Fe₂GeO₅ in P1̄, No. 2 was studied in r2SCAN+U, where its electron effective mass m* equals 3.40 m_0.

Cs2VI4Br2 in P-1 was studied in r2SCAN+U+rVV10, where its effective mass of holes in the [011̄] direction equals 0.63 m_0, its effective hole mass 25° away from the [101̄] direction equals 1.6 m_0 and its effective hole mass 10° away from the [111] direction equals 11 m_0.

La2Ga3Al5 in P-4m2 was studied in DFT-r2SCAN, where its occupation n_4p per Ga atom equals 2.2, its occupied Ga 4p band center relative to the Fermi level equals -3.62 eV, its occupation n_3p per Al atom equals 2.0 and its occupied Al 3p band center relative to the Fermi level equals -3.61 eV.

Within DFT-r2SCAN, Sc₂TiRh₅B₂ in P4/mbm, No. 127 is found to have a bulk resistivity times mean free path along the axis where the product is largest of 159 ×10⁻¹⁶ Ω m².

PrTl₃ in Pm3̄m, No. 221 was studied in DFT-r2SCAN (remark: 4f levels left out), where its theoretical band gap Eg equals 0.00 eV.

Within DFT-r2SCAN, Mg₆Pd₃Ga in Cmc2₁, No. 36 is found to have a volume per atom of 17.9 A^3/atom.

Within DFT-r2SCAN, W₅RhIr₆ in Immm, No. 71 is found to have an absorption cross section per unit volume of a small sphere in water from 400 to 700 nm of 8.5 μm²/μm³ and an absorption cross section per unit volume of a small sphere in water from 700 to 1350 nm of 3.1 μm²/μm³.

Li₄SiO₄ in Cmcm, No. 63 was studied in r2SCAN shifted to the HSE06 gap, where its long-wavelength refractive index equals 1.59, its optical dielectric constant equals 2.53, its index of refraction n for 589 nm light equals 1.60, its long-wavelength Δn equals 0.025, its double refraction for 589 nm light equals 0.026 and its reciprocal dispersive power equals 74. Experimentally, Li4SiO4 (P21/m) has a refractive index of 1.6 (single value listed).

Within DFT-r2SCAN, LaMg₂Zn₂Sn₂ in R3̄m, No. 166 is found to have a principal component of the electric field gradient at the tin site of -7.48 ×10²¹ V/m² and an electric field gradient asymmetry η at the tin nucleus of 0.00.

Ca₄As₂S in I4̄2d, No. 122 was studied in DFT-r2SCAN, where its electron effective mass m* equals 1.50 m_0.

Within DFT-r2SCAN, Mg₂Zn₇ in R3̄m, No. 166 is found to have an occupation n_3d per Zn atom of 10 and an occupied Zn 3d band center relative to the Fermi level of -8.08 eV.

Within DFT-r2SCAN, Hf₂Ti₂C₃ in C2/m, No. 12 (remark: metallic, and in good metals electrons carry most of the heat) is found to have an electronic thermal conductivity κe at room temperature estimated using the Wiedemann-Franz law of 36 W/mK, a ratio of bulk modulus to shear modulus of 1.29, a vl of 6.67 km/s, a shear wave velocity of 4.11 km/s, a mean sound velocity vm of 4.54 km/s, a Debye temperature θD of 574 K and a minimum phonon thermal conductivity of 1.5 W/mK.

NH₄Fe(SO₄)₂ in R3, No. 146 was studied in r2SCAN+U+rVV10, where its volume per atom equals 9.8 A^3/atom.

La3AgAu in Cmcm was studied in DFT-r2SCAN, where its Fermi-level density of states equals 0.88 per eV per atom.

Within r2SCAN+rVV10, TlYGeS₄ in P2₁/m, No. 11 is found to have an energy separation between the two highest valence bands of 0.02 eV.

Within DFT-r2SCAN, CoNi₂InC in P4/mmm, No. 123 is found to have a plasma energy ħω_p of 3.48 eV, a Fermi-surface rms average of vF of 3.50 ×10⁵ m/s, an electrical resistivity times electron MFP of 15.6 ×10⁻¹⁶ Ω m², a smallest principal plasma frequency of 3.44 eV, a max. plasma freq. of 3.51 eV and a ρλ along the most favorable axis of 15.2 ×10⁻¹⁶ Ω m².

Within r2SCAN+rVV10, CsRbAuSb in P2₁/m, No. 11 is found to have a mean Bader atomic volume of cesium of 40.1 Å^3, a mean Bader atomic volume of rubidium of 30.7 Å^3, a mean Bader atomic volume of gold of 34.5 Å^3 and a mean Bader atomic volume of antimony of 49.4 Å^3.

Within r2SCAN+rVV10, SrAgBr₂Cl in P2₁/m, No. 11 is found to have a convex hull distance ΔE_hull of 85 meV per atom, a cohesive energy of 3.60 eV/atom and a density of 4.56 g/cm^3.

Within r2SCAN with spin–orbit coupling, KVTeO₅ in P2₁/c, No. 14 is found to have a valence-band spin splitting Δv of 0.00 meV, an α (VB spin splitting) of 0.00 eV Å, a spin-orbit-induced spin splitting in the conduction band of 0.00 meV and a spin-splitting coefficient αCB of 0.00 eV Å.

Within r2SCAN+U, RbV(SO₄)₂ in P3̄, No. 147 is found to have an electron effective mass in the ab plane of 5.5 m_0.

Within DFT-r2SCAN, Ti₅GaTe₂ in I4/mcm, No. 140 is found to have a nearest-neighbour Ga–Ga distance of 2.60 Å, a nearest-neighbour Ti–Ti distance of 2.60 Å, a dNN(Ti–Ga) of 2.70 Å and a dNN(Ti–Te) of 2.74 Å.

In5Sn2Bi4 in P2/m was studied in r2SCAN+rVV10, where its formation enthalpy equals 0.08 eV/atom.

RuSi in C2/m, No. 12 was studied in DFT-r2SCAN, where its absorptive part of the interband relative permittivity at 0.5 eV equals 17, its absorptive part of the interband relative permittivity at 0.75 eV equals 18, its absorptive part of the interband relative permittivity at 1 eV equals 22, its absorptive part of the interband relative permittivity at 1.25 eV equals 19, its absorptive part of the interband relative permittivity at 1.5 eV equals 19 and its absorptive part of the interband relative permittivity at 2 eV equals 13.

Within DFT-r2SCAN, EuHg₃ in P6₃/mmc, No. 194 is found to have a K0 of 42 GPa.

Within r2SCAN+rVV10, BaAu2AsSe4 in I222 is found to have an absorption cross section per unit volume of a small sphere in water from 400 to 700 nm of 11 μm²/μm³ and an absorption cross section per unit volume of a small sphere in water from 700 to 1350 nm of 2.8 μm²/μm³.

Within r2SCAN+U, perovskite KVF₃ in Pm3̄m, No. 221 is found to have a mean V spin moment together with the spin it induces in its surroundings of 3 Bohr magnetons.

C13H17NOS in P-1 was studied in r2SCAN+rVV10, where its average Bader charge of C equals 0.13 e, its average Bader charge of H equals 0.05 e, its average Bader charge of O equals -1.11 e, its average Bader charge of N equals -1.27 e and its average Bader charge of S equals -0.07 e.

Within DFT-r2SCAN, SrPdZrS₃ in P2₁/m, No. 11 is found to have a partial DOS of Sr 4d states at EF per eV and Sr atom of 0.058, a partial DOS of Pd 4d states at EF per eV and Pd atom of 0.24, a partial DOS of Zr 4d states at EF per eV and Zr atom of 0.21 and a partial DOS of S 3p states at EF per eV and S atom of 0.073.

Within DFT-r2SCAN, Sc₆P₂OS₃ in C2/m, No. 12 is found to have an absorption cross section per unit volume of a small sphere in water from 400 to 700 nm of 21 μm²/μm³ and an absorption cross section per unit volume of a small sphere in water from 700 to 1350 nm of 16 μm²/μm³.

BaZnMnF₆ in P312, No. 149 was studied in r2SCAN+U, where its 11 component of the elastic stiffness tensor in Voigt notation equals 94.2 GPa, its 12 component of the elastic stiffness tensor in Voigt notation equals 57.4 GPa, its 13 component of the elastic stiffness tensor in Voigt notation equals 49.1 GPa, its 33 component of the elastic stiffness tensor in Voigt notation equals 73.4 GPa, its 44 component of the elastic stiffness tensor in Voigt notation equals 29.7 GPa and its 15 component of the elastic stiffness tensor in Voigt notation equals 11.5 GPa.

Within DFT-r2SCAN, Rh₆Ga₅Ge in Cmmm, No. 65 is found to have a CIELAB lightness L* of 75, a CIE a* of 0.00, a CIE b* of 0.00 and a C* (CIELAB color) of 0.00.

CaCl₂·H₂O in Pnma, No. 62 was studied in r2SCAN with spin–orbit coupling, where its valence-band spin splitting Δv equals 0.00 meV, its α (VB spin splitting) equals 0.00 eV Å, its spin-orbit-induced spin splitting in the conduction band equals 0.00 meV and its spin-splitting coefficient αCB equals 0.00 eV Å.